Simulation summary

DFT (PBE) gives Zn₃Ge₃P₄F₄ in Imm2 (under an applied pressure of 3 GPa) (remark: doubtful) a longest center-to-vertex distance in the F coordination polyhedron of 2.110 Å. DFT (PBE) gives SnMoO₄F₂ in Pmmm (under an applied pressure of 6 GPa) a longest center-to-vertex distance in the F coordination polyhedron of 2.033 Å and a dilatation ΔV/V of -4.079 %. DFT (PBEsol) gives CdZnH2F2 in Cmmm (at 5 GPa) a longest center-to-vertex distance in the F coordination polyhedron of 1.929 Å and a dilatation ΔV/V of -6.029 %. DFT (PBEsol) predicts that CdZnF₄ in Cmmm (ε_[100] = -3%, uniaxial) has a longest center-to-vertex distance in the F coordination polyhedron of 2.226 Å and a mean strain normal to the load axis of 0.944 %. DFT (PBE) predicts that CsTlBrF2 in Imm2 has a longest center-to-vertex distance in the F coordination polyhedron of 2.249 Å. DFT (PBEsol) predicts that NaCoF₄ in Cmmm ((001) biaxial strain, ε = -0.5%) has a longest center-to-vertex distance in the F coordination polyhedron of 2.008 Å and a strain component in the direction normal to (001) of 0.277 %. DFT (PBE) predicts that HfNF in P1̄ ((001) biaxial strain, ε = +1%) has a longest center-to-vertex distance in the F coordination polyhedron of 2.473 Å and a strain component in the direction normal to (001) of -0.661 %. DFT (PBEsol) predicts that Re2N3F3 in C2 (+1.5% uniaxial strain along [001]) has a longest center-to-vertex distance in the F coordination polyhedron of 2.076 Å and a mean strain normal to the load axis of -0.417 %. DFT (PBEsol) gives α-CsSO2F in Pnma a longest center-to-vertex distance in the F coordination polyhedron of 1.754 Å. DFT (PBE) predicts that Cd₃F₂Br₂Cl₂ in Fmmm (ε_[001] = -1%, uniaxial) has a longest center-to-vertex distance in the F coordination polyhedron of 2.157 Å and a mean strain normal to the load axis of 0.266 %. r2SCAN meta-GGA predicts that Y2PF3 in Cmmm (at 2 GPa) has a longest center-to-vertex distance in the F coordination polyhedron of 2.177 Å and a dilatation ΔV/V of -2.981 %.